Computed values

PET-OMat-S (machine-learned potential) run on Ir₆Zn₃ZrAl₂ in Immm finished: shear modulus (Hill average) = 98.12 GPa, Young's modulus (Hill average) = 254.4 GPa, highest zone-centre vibration of the computed cell = 312.0 cm⁻¹, energy of mixing from Ir2ZnAl and Ir2ZnZr in the Fm-3m structure = -11.59 meV/atom, Poisson's ratio (Hill average) = 0.296, longitudinal speed of sound in a polycrystal = 4.882 km/s
MACE-MPA-0 (machine-learned potential) run on BaLaV₂O₅ in P4/mmm (remark: without LO-TO splitting) finished: top optical phonon = 392 cm⁻¹
rVV10 run on Sn2SSeTe2 in P3m1 finished: bulk modulus = 27 GPa
hybrid DFT (HSE06) run on Fe₂CoB₂ in P2/m finished: calculated band gap = 0.00 eV
MACE-MPA-0 (machine-learned potential) run on Rb₂LaScS₄ in P2/m finished: lowest optical phonon at the zone centre (negative if imaginary) = 57.67 cm⁻¹
PET-OMat-S (machine-learned potential) run on Al₂In₂P₃Sb in Pmm2 finished: bulk modulus = 61 GPa
rVV10 run on BaMnSn in P4/nmm finished: net moment = 0.00 μB per atom
PET-MAD-S 1.6 (machine-learned potential) run on geikielite (MgTiO₃) in R3̄, [0001] axis strained uniaxially by -4.5% finished: mean lattice thermal conductivity at 300 K = 14.76 W/(m K), lattice thermal conductivity across the c axis at 300 K = 14.97 W/(m K), lattice thermal conductivity along the c axis at 300 K = 14.35 W/(m K), mean lattice thermal conductivity at 300 K with a single isotope of each element = 14.94 W/(m K) [measured: unstrained MgTiO3 (R-3): thermal conductivity = 7.53 W/(m K) (commercial dielectric ceramic grade)]
DFT (r2SCAN) run on Pd₄Sn in P2/m finished: lattice constant a = 3.979 Å, lattice constant b = 3.898 Å, lattice constant c = 5.950 Å, density = 10.39 g/cm³, mean distance to the nearest neighbour = 2.665 Å, mean distance from Sn to its 8 nearest neighbours = 2.667 Å
optB88-vdW run on Nb7Cu in P4/mmm finished: volume = 17.6 Å³ per atom
r²SCAN+D3(BJ)-ATM run on B₃AlN₃As in Cm finished: density of states within about 0.2 eV of the Fermi level = 0.013 states/eV per atom
hybrid DFT (HSE06) run on Ag₄Pd₄Ge in I4/mmm finished: volume = 16.1 Å³ per atom
WC run on GeSiC in Imm2 finished: density of states within about 0.2 eV of the Fermi level = 0.109 states/eV per atom
r²SCAN+D3(BJ)-ATM run on Cu₂ZnSiS₂Se₂ in Fmm2 finished: hole mass (harmonic mean over directions) = 0.466 m_e
DFT-PBEsol run on ZrAu₅Sb in P4/mmm finished: resistivity at 300 K = 26.8 μΩ cm
DFT-PBEsol run on BaSr₃S₄ in Cmmm (remark: without LO-TO splitting) finished: top optical phonon = 249 cm⁻¹